Simulation summary

When AlGaGe2Ta8 in P422 is calculated with r²SCAN, the density of states within about 0.4 eV of the Fermi level is 0.544 states/eV per atom. We ran rev-vdW-DF2 on PtZn5 in P2/m and found that its density of states within about 0.4 eV of the Fermi level is 0.254 states/eV per atom.